Formula	Symmetry	System	Functional	Tensile surface stress τ averaged over in-plane directions [N/m]
Ag2Pd(NO2)4	P21/c	(001) surface, ending in O (out of AgN2O) over O, AgN2 (out of AgN2O) and 3 O	DFT-r2SCAN	0.2
(011) FeBa2SbS5 surface	Pnma	top layer BaS, then SbS2	r²SCAN+rVV10	0.1
(010) Cu2AgPS4 surface	Pmn21	top layer 2 S, then 2 Cu	DFT-r2SCAN	0.4
α-MnTe	P63/mmc	(10-10) surface, ending in Te over 2 Mn	r²SCAN+rVV10	0.9
(100) SnGaPt2 surface	P21/m	top layer Ga, then Sn	DFT-r2SCAN	-0.2
BaSrSiS4	P21/m	(10-1) surface, ending in Sr over S	r²SCAN+rVV10	0.2
(0001) Bi2Mg2Ca surface	P-3m1	top layer Mg, then Bi	r²SCAN+rVV10	0.2
(101) D023 Pd3Mn surface	I4/mmm	top layer a half layer of Pd, then Mn, Pd and Pd	DFT-r2SCAN	1.5
EuPdCd	Pnma	(100) surface, ending in Eu over Cd	DFT-r2SCAN	0.9
YSi3	I4/mmm	(110) surface, ending in half a plane of YSi2 over Si	DFT-r2SCAN	1.2
(011) Nb2MgO4 surface	Pbcm	top layer a half layer of Nb, then 2 O, MgNb, 2 O and Nb	DFT-r2SCAN	1.7
(101) ZnGeN2 surface	I-42d	top layer a half layer of N, then Zn	DFT-r2SCAN	1.0
(0001) Al2TaTi3 surface	P-3m1	top layer a half layer of Ti, then Al	DFT-r2SCAN	0.9
(10-10) Ga3FeY3Ge2 surface	P-62m	top layer Y, then Ge	DFT-r2SCAN	0.7
(103) ULiN2 surface	I41/amd	top layer Li, then a half layer of N and N	DFT-r2SCAN	1.3
(100) Ga10PdBa2 surface	I4/mmm	top layer Ga10PdBa2, then Ga10PdBa2	DFT-r2SCAN	1.5